tetragonal ordered Ba0.5Sr0.5WO4 (I-4) was studied in LDA, where its E_f equals -2.96 eV/atom.
cubic LiMgPtSn (F-43m) was studied in LDA, where its E_f equals -0.71 eV/atom.
Within PET-OMat-S (machine-learned potential), cubic BaZn4La (F-43m) is found to have an E_f of -0.18 eV/atom.
Within PBEsol, Mg3MoO6 (R3) is found to have an E_f of -2.48 eV/atom.
Within LDA+SOC, orthorhombic Sr2PdGe (Amm2) (remark: doubtful: it includes the strain energy of another functional's geometry) is found to have an E_f of -0.62 eV/atom.
Within PET-OMat-S (machine-learned potential), rhombohedral ZnZr2N (R3m) is found to have an E_f of -0.99 eV/atom.
orthorhombic NbWMo2Se8 (Pmm2) was studied in HSE06+D3(BJ), where its E_f equals -0.77 eV/atom.
tetragonal copper gallium oxide (I-42d) was studied in r2SCAN, where its E_f equals -1.33 eV/atom.
SnHgS2 (C2) was studied in HSE06 (remark: doubtful: it includes the strain energy of another functional's geometry), where its E_f equals -0.24 eV/atom.
Within r2SCAN, Ir6Zn3AlGa2 (Immm) is found to have an E_f of -0.49 eV/atom.
monoclinic CsLiZnS2 (C2/c) was studied in HSE06, where its E_f equals -1.20 eV/atom.
Within HSE06, tetragonal ordered MnCo2In1.5Ga1.5 (I4/mmm) (remark: doubtful) is found to have an E_f of 0.01 eV/atom.